Calculated properties

* trigonal Ta$_2$MoCo$_8$Ni in #156, neutral Ni-on-Co antisite (NiCo) (next to 7 Co, 1 Mo, 1 Ni and 3 Ta), 36-atom cell, from the pure elements: r2SCAN meta-GGA (remark: doubtful: it includes the strain energy of another functional's geometry) formation energy E$_f$ -0.14 eV
* Hg2Zn4SeTe5 in P3m1, neutral Te vacancy (site 1 of 5), 36-atom cell, from the pure elements: r2SCAN+D3(BJ) formation energy E$_f$ 3.24 eV
* monoclinic Co$_3$NiSi$_8$ in #12, neutral Si vacancy (VSi) (site 4 of 4), 36-atom cell, from the pure elements: SevenNet-l3i5 (machine-learned potential) formation energy E$_f$ 1.80 eV
* rhombohedral YSc$_2$AlN$_4$ in #166, neutral Sc-on-Y antisite (ScY), 32-atom cell, from the pure elements: r2SCAN meta-GGA formation energy E$_f$ -0.81 eV
* monoclinic CdHg$_2$Zn$_3$Te$_6$ in #8, neutral Zn vacancy (VZn) (site 2 of 3), 36-atom cell, from the pure elements: r2SCAN+D3(BJ)-ATM+SOC (remark: doubtful: it includes the strain energy of another functional's geometry) formation energy E$_f$ 2.18 eV
* rhombohedral Zn$_3$S$_2$Te in #160, neutral interstitial O ($\mathrm{O_{i}}$), 24-atom cell, from the pure elements: HSE06 hybrid DFT (remark: doubtful: it includes the strain energy of another functional's geometry) formation energy E$_f$ -0.11 eV
* monoclinic MnAuO$_3$ in #11, neutral interstitial H ($\mathrm{H_{i}}$), 30-atom cell, from the pure elements: rMS-RPBEl (remark: not the ground state; doubtful: it includes the strain energy of another functional's geometry) formation energy E$_f$ -0.02 eV
* orthorhombic Pd$_4$Ge in #65, neutral interstitial H ($\mathrm{H_{i}}$), 30-atom cell, Ge-rich: HSE06 hybrid DFT (remark: doubtful: it includes the strain energy of another functional's geometry) formation energy E$_f$ -0.15 eV
* InGaAl4As6 in P3m1, No. 156, neutral As vacancy defect (VAs) (site 3 of 6), supercell size: 48 atoms, reference: pure elements: HSE06 hybrid DFT (remark: doubtful: it includes the strain energy of another functional's geometry) formation energy E$_f$ 4.36 eV
* Cd3S2Te in P63mc, neutral Cd-on-Te antisite, 48-atom cell, from the pure elements: MS1 (remark: doubtful: it includes the strain energy of another functional's geometry) formation energy E$_f$ 2.79 eV
* monoclinic SrLa$_2$Ag$_2$Al$_7$ in #12, neutral La vacancy (VLa), 36-atom cell, from the pure elements: r2SCAN+D3(BJ) (remark: doubtful: it includes the strain energy of another functional's geometry) formation energy E$_f$ 3.05 eV
* monoclinic CsGaSe$_2$ in #15, neutral Cs vacancy (VCs), 32-atom cell, from the pure elements: mBEEF (remark: doubtful: it includes the strain energy of another functional's geometry) formation energy E$_f$ 3.99 eV